Simulation summary

| formula | space group | case | theory | average DOS within approximately ±0.2 eV of the Fermi level [states/eV per atom] |
|---|---|---|---|---|
| WMo2O6 | P42/mnm | (001) surface, 16.2 Å film | HSE06 | 0.107 |